GaN (space group P42/mnm) by vdW-DF3-opt2 -> E<sub>form</sub> -0.53 eV/atom; vs measured: GaN (P63mc): formation enthalpy -37.7 kcal/mol (standard heat of formation extracted from N2 equilibrium pressure curve, equilibrium N2 pressure)
orthorhombic ordered Hf<sub>0.5</sub>Zr<sub>0.5</sub>TaN<sub>2</sub> (space group Pmm2) by optB88-vdW -> E<sub>form</sub> -1.79 eV/atom
tetragonal AgIn<sub>3</sub>As<sub>2</sub>S<sub>2</sub> (space group P-4m2) by DFT (r2SCAN) -> E<sub>form</sub> -0.47 eV/atom
cubic rubidium arsenide (Rb<sub>3</sub>As) (space group Fm-3m) by PET-OMAD-S (machine-learned potential) -> E<sub>form</sub> -0.23 eV/atom